DFT results

| Crystal | Space group | Case | Method | Remark | ΔEf [eV atom⁻¹] | measured |
|---|---|---|---|---|---|---|
| TiSe5 | #63 | - | r²SCAN+D3(BJ) | - | -0.64 | - |
| Mg2Pt4AlGa3 | #5 | - | r²SCAN | - | -0.79 | - |
| V4SSe6Te | #8 | - | rev-vdW-DF2 | - | -0.70 | - |
| BaCaTi2O6 | #8 | - | r²SCAN | - | -3.44 | - |
| LaCo4B | #191 | FM spin arrangement | r²SCAN | doubtful: it includes the strain energy of another functional's geometry | -0.12 | - |
| C16H12N8O2 | #2 | - | rVV10 | - | -0.06 | - |
| PdIn6 | #123 | - | r²SCAN | - | -0.15 | - |
| Mo3Pt5 | #55 | - | vdW-DF-cx | doubtful: it includes the strain energy of another functional's geometry | -0.24 | - |
| Y2Co3RhB4C2 | #21 | - | MACE-MPA-0 (machine-learned potential) | - | -0.50 | - |
| Ce2IrRh5B2 | #139 | - | PBEsol | - | -0.71 | - |
| MnCu5Sb | #123 | - | LDA | - | 0.21 | - |
| Ag5CoSn2 | #160 | - | r²SCAN | doubtful: it includes the strain energy of another functional's geometry | 0.17 | - |
| alpha-PbO | - | - | r²SCAN+rVV10 | - | -1.30 | formation enthalpy -219 kJ/mol (α, tetragonal) |
| In5AlP3Sb3 | #156 | - | MACE-MPA-0 (machine-learned potential) | - | -0.14 | - |
| Cu2CdSnSeTe3 | #40 | - | HSE06 | doubtful: it includes the strain energy of another functional's geometry | -0.37 | - |
| H3S2 | P1 | - | RPA@r²SCAN | doubtful: it includes the strain energy of another functional's geometry | -0.18 | - |
| AuCu2Sn3 | P63/mmc | - | WC | doubtful: it includes the strain energy of another functional's geometry | -0.14 | - |
| Ta8Ge | I4/mmm | - | PBEsol | - | -0.06 | - |
| Li2SiTe3 | #44 | - | PET-OMAD-S+D3(BJ) (machine-learned potential) | - | -0.44 | - |
| Y3C | R-3m | - | rVV10 | doubtful: it includes the strain energy of another functional's geometry | -0.19 | - |
| InBiS2 | #15 | - | PBEsol | - | -0.41 | - |
| CuGeF4 | #15 | - | PBEsol | - | -1.69 | - |
| wolframite-type MgMoO4 | - | - | LDA | - | -2.66 | MgMoO4 (C2/m): formation enthalpy -329.9 kcal/mol (298 K) |
| CoIn4 | #229 | - | MS0 | - | -0.03 | - |